Computed values

formula	symmetry	functional	formation energy [eV/atom]
Pd6AuIn5	Immm, orthorhombic	r²SCAN	-0.5
Rb2WF8	Imm2, orthorhombic	r²SCAN	-3.0
Na2AlCrF8	Cmmm, orthorhombic	r2SCAN+U	-3.3
Lu3Os	Pnma, orthorhombic	r²SCAN	-0.3
CsCeS2Cl	P21/m, monoclinic	r2SCAN+rVV10	-2.1
TiNbRhIr	I-4m2, tetragonal	r²SCAN	-0.7
NiCuZn2	P4/mmm, tetragonal	r²SCAN	-0.2
AgIn5S8	C2, monoclinic	r2SCAN+rVV10	-0.7